Simulation summary

1. Ga1 Nb1 Zr1 (I4/mmm): PBEsol+DMFT largest paramagnetic-state d-shell local moment at long times 0.085 μB, max. instantaneous d moment 1.736 μB, effective mass enhancement 1.054
2. ordered Cs0.5K0.5HBr2 (I422), on the lattice of CsKH2Cl4: DFT (r2SCAN) (remark: doubtful: two programs disagree under PBEsol; without LO-TO splitting) highest-frequency Γ mode without LO–TO splitting 989 1/cm
3. Co6 Mo1 Ti1 (P4/mmm): BLYP (remark: doubtful: it includes the strain energy of another functional's geometry) E_f -0.10 eV per atom
4. Ba1 Pb1 Te2 (R-3m): DFT (r2SCAN) minimum optical phonon frequency ω_min at the Γ point (imaginary modes negative) 39.43 1/cm, orientation-averaged phonon thermal conductivity at 300 K 0.888 W/m·K, κ_L perpendicular to c at 300 K 0.868 W/m·K, κ_L along the c axis at 300 K 0.928 W/m·K, Tr(κ_L)/3 at 300 K with zero isotopic mass variance 0.890 W/m·K
5. Cu1 P2 Si1 (P-4m2): DFT (PBEsol) second-order elastic constant C13 85.50 GPa, second-order elastic constant C33 175.6 GPa, second-order elastic constant C44 61.77 GPa, polarization-averaged intraband plasma energy 3.839 eV, in-plane Drude plasma frequency 4.302 eV, ħω_p,c 2.682 eV
6. Cu3SbS4 (P-43m): DFT (LDA) DOS near E_F (about ±0.2 eV) 0.252 states/eV per atom
7. Cl6 Ir1 Na1 Rb2 (Fm-3m): vdW-DF3-opt2 incompressibility 28 GPa
8. Cd2 Fe3 Si1 (R-3m): SevenNet-0 (machine-learned potential) minimum optical phonon frequency ω_min at the Γ point (imaginary modes negative) 94.32 1/cm
9. BaPtInSn2 (Imm2): hybrid DFT (HSE06) DOS near E_F (about ±0.2 eV) 0.342 states/eV per atom, arithmetic mean of the Voigt and Reuss shear moduli 26.42 GPa, Hill Young's modulus E_H 69.65 GPa, Poisson's ratio ν_H in the Hill approximation 0.318, longitudinal sound velocity v_l (polycrystalline) 3.427 km s⁻¹, transverse sound velocity v_t of the polycrystalline aggregate 1.770 km s⁻¹
10. ZnTa2O6 (P42/mnm), +3% uniaxial strain along [001]: HSE06+BSE n(589 nm) with excitonic effects 2.384
11. 2H-WTe2, -0.8% uniaxial strain along [0001]: r2SCAN+rVV10 ⟨ε_⊥⟩ 0.055 %
12. ordered AlAs0.6Sb0.4 (Imm2), +3% biaxial strain in the (001) plane: DFT (r2SCAN) lattice constant a 4.282 Å, b 21.47 Å, length of lattice vector c 5.682 Å, crystal density 3.836 g/cc, mean NN distance 2.522 Å, minimum first-shell distance around Al 2.489 Å